Simulation summary

Within ωB97M-V//r²SCAN+rVV10, SiMe3Cl adsorbed on hydroxylated monoclinic HfO2(001), with 7.6 bridging OH per nm² (coverage 0.95 per nm², reacted: split into SiC3H9 (on O) and Cl (on Hf), 1 Si-Cl bond opened) (remark: not checked against measurements; other products may be lower) is found to have a reactive adsorption energy from the gas (negative if exothermic) of -1.53 eV. Within ωB97M-V//r²SCAN+rVV10, BCl₃ on clean Si(100)-p(2×2) with buckled dimers (coverage 0.85 per nm², reacted: split into BCl2 (on Si) and Cl (on Si), 1 B-Cl bond opened) (remark: the same calculation in r2SCAN+rVV10 missed its lab check; other products may be lower) is found to have a reactive adsorption energy from the gas (negative if exothermic) of -2.50 eV. Within rev-vdW-DF2, SiH2(NMe2)2 adsorbed on bare Ir(111) (coverage 0.98 per nm², reacted: split into SiC4H12N2 (on Ir) and 2 × H (on Ir), 2 Si-H bonds opened) (remark: the same calculation in r2SCAN+rVV10 missed its lab check; other products may be lower) is found to have a reactive adsorption energy from the gas (negative if exothermic) of -3.71 eV. Within HSE06-D3//r²SCAN+rVV10, AlCl₃ on the GaN(10-10) surface, terminated by F on the outermost Ga and H on the outermost N, one per atom (coverage 1.01 per nm², reacted: split into AlFCl2 (with F from the surface, on F) and Cl (on Ga), 1 Al-Cl bond opened) (remark: not checked against measurements; counts from the monomer, though the vapour can be largely dimers; other products may be lower) is found to have a reactive adsorption energy from the gas (negative if exothermic) of -2.42 eV. Within ωB97M-V//r²SCAN+rVV10, EtOH adsorbed on hydroxylated wurtzite ZnO(0001), with 5.6 bridging OH per nm² (coverage 0.92 per nm², reacted: split into C2H5O (on Zn) and H (on O), 1 O-H bond opened) (remark: not checked against measurements; the slab has an unscreened polarization field; other products may be lower) is found to have a reactive adsorption energy from the gas (negative if exothermic) of -1.26 eV. adsorbed (CH3)3Ga on a bare AlN(10-10) surface (coverage 1.08 per nm², reacted: split into GaCH3 (on Al and N) and 2 × CH3 (on Al), 2 Ga-C bonds opened) was studied in HSE06-D3//r²SCAN+rVV10 (remark: not checked against measurements; other products may be lower), where its reactive adsorption energy from the gas (negative if exothermic) equals -2.83 eV. atomic S adsorbed on amorphous Al2O3 with 7.2 OH per nm² (coverage 0.90 per nm², reacted: SOH (with OH from the surface, on Al)) was studied in ωB97M-V//r²SCAN+rVV10 (remark: not checked against measurements; one small patch, and a learned potential made the glass; the surface is metastable, as it has a lower form; other products may be lower), where its reactive adsorption energy from the gas (negative if exothermic) equals -1.51 eV. N₂O adsorption on TiN(111) carrying a complete O overlayer in the positions of the next N plane (coverage 1.08 per nm², reacted: split into N2 (unbound) and O (on Ti), 1 N-O bond opened) was studied in r²SCAN+rVV10 (remark: not checked against measurements; an idealized termination; other products may be lower), where its reactive adsorption energy from the gas (negative if exothermic) equals -3.12 eV.